{"compound": "TiMg2SiO6", "space_group": "R3", "system": "Ga at the Si position (Ga_Si), 1 out of 4", "method": "GGA-PBE", "calculated maximum gap around the Fermi energy [eV]": 3.263, "calculated energy gap between occupied and unoccupied states [eV]": 0.000}
{"compound": "indium nitride", "system": "neutral N-site vacancy (V_N), calculated in a cell of 36 atoms", "method": "r²SCAN", "calculated maximum gap around the Fermi energy [eV]": 1.099, "calculated energy gap between occupied and unoccupied states [eV]": 0.000, "experiment": "undoped InN (wurtzite, P63mc): band gap = 0.7 eV (298 K, approximate)"}
{"compound": "Na2TaNbO6", "space_group": "R-3", "system": "neutral Na-on-Nb antisite, 40-atom cell", "method": "GGA-PBE", "calculated maximum gap around the Fermi energy [eV]": 1.995, "calculated energy gap between occupied and unoccupied states [eV]": 0.000}
{"compound": "Rh2S3", "space_group": "R-3c", "method": "LAK", "calculated maximum gap around the Fermi energy [eV]": 0.867, "calculated energy gap between occupied and unoccupied states [eV]": 0.867, "experiment": "Rh2S3 (orthorhombic, Pbcn): band gap = 0.8 eV (thermal gap)"}
{"compound": "Mg3CaO8", "space_group": "R-3", "method": "PBE0@PBE", "calculated maximum gap around the Fermi energy [eV]": 6.489, "calculated energy gap between occupied and unoccupied states [eV]": 6.489}
{"compound": "normal spinel magnesium orthotitanate", "space_group": "Fd-3m", "system": "neutral Mg-on-Ti antisite (Mg_Ti), calculated in a cell of 28 atoms", "method": "LDA", "remark": "doubtful: a missing or small moment may come from starting with too little spin, or none", "calculated maximum gap around the Fermi energy [eV]": 4.012, "calculated energy gap between occupied and unoccupied states [eV]": 0.000}
{"compound": "Zn5HgSe6", "space_group": "Pm", "method": "HSE06@PBE", "calculated maximum gap around the Fermi energy [eV]": 1.556, "calculated energy gap between occupied and unoccupied states [eV]": 1.556}
{"compound": "γ-HMnO2", "system": "Cl at the O position (Cl_O) (3-fold site), 1 out of 16", "method": "r²SCAN+rVV10", "calculated maximum gap around the Fermi energy [eV]": 0.711, "calculated energy gap between occupied and unoccupied states [eV]": 0.000}